gaseous IrS3, name: iridium trisulfide | ωB97M-V without VV10//ωB97X-D3(BJ) (remark: not checked against measurements; spin-contaminated) | isotropic static electronic polarizability: 16.2 Å^3
Ni2Al3 (P-3m1), Ni-Al divacancy | RPBE (remark: the same calculation in r2SCAN missed its lab check on diffusion in compounds) | effective energy of formation of the defect at 300 °C, stoichiometric crystal: 2.77 eV
amorphous HfO2/InGaZn4O7 bilayer with both layers amorphous, int. 1 | HISS (remark: one small model of the interface; the same calculation in HSE06 missed its lab check) | hole barrier from the VBM of amorphous InGaZn4O7 to the VBM of amorphous HfO2 (valence band offset): -0.34 eV | conduction band edge offset between amorphous InGaZn4O7 and amorphous HfO2 (positive when the InGaZn4O7 edge is lower): 3.30 eV
the gas-phase dissociation GeF(OH)3⁻ → Ge(OH)3⁻ + F | ωB97M-V//ωB97X-D3(BJ) (remark: not checked against measurements) | fragmentation energy at 0 K: 3.27 eV
Ga-P bond breaking by HF(aq) in GaP modeled as a Ga(OH)2(H2O)-PH2 cluster, 2 additional explicit water molecules, 1 M etchant, pathway in which the metal first binds the incoming group | DLPNO-CCSD(T)/CBS//B3LYP-D4 plus ωB97M-V/SMD solvation (remark: this method missed its lab check; the metal has fewer neighbors than in many solids, so may react far more easily than its film; the metal may hold too few waters; ωB97M-V's barriers on metals are below measured ones) | Gibbs free energy of activation ΔG‡ at 25 °C for the greatest climb from the reactants or any previously reached minimum: 71.9 kJ/mol | log10 of the per-bond transition state theory rate in s⁻¹ at 25 °C in 1 M etchant: 0.2
baddeleyite-type HfO2, H-Zr pair (H_{i}–Zr_{Hf}), spin-polarized, total moment 0 μB at charge state +1 and 1 μB at charge state 0 | HSE06 hybrid DFT (remark: one charge is never the lowest (negative U); from an extrapolated curve; such barriers missed their lab check, and real ones can be far lower) | height of the crossing point above the initial-state minimum in the configuration coordinate diagram, electron capture at q = +1: 0.01 eV | Marcus barrier for conduction-band electron capture by the +1 charge state: 0.02 eV
reaction Ru(cymene)(chd)* → Ru(cyclo[C(CH(CH3)2)CHCHC(CH2)CHCH])(chd)* + H* on Ru(0001) precovered with 0.6 cymene per nm², 1.59 nm² cell, chd: 1,3-cyclohexadiene, cymene: p-cymene | rev-vdW-DF2 | transition-state C–H bond length for the bond being broken: 1.41 Å | TS imaginary mode frequency with a frozen slab (absolute value): 813 cm-1 | Bader charge on the adsorbate in the transition state (net): -0.30 e | zero-point vibrational energy correction to the forward reaction barrier: -0.11 eV
amorphous InGaZnO4, O atom (of a hydroxyl; neighbours Ga at 1.95 Å (which has 4 O), Ga at 2.07 Å (5 O), In at 2.53 Å (6 O); H at 0.981 Å; 0.98 Å from the defect) at interstitial H (charge -1; as a hydroxyl; nearest metals Ga at 2.5 Å, Ga at 2.5 Å, Zn at 2.6 Å, Zn at 3.0 Å and In at 3.3 Å) | LAK ΔSCF on r2SCAN geometries (remark: a learned potential made the glass; it may ionize in a larger cell; metals trap two of the electrons, and in HSE06 such forms are almost never as stable as charge +1; includes a lasting rearrangement of the glass; without the cell's charged background, about 0.2 eV higher per unit of positive charge) | ΔBE(O 1s) relative to the O mean in the defect-free film: 1.65 eV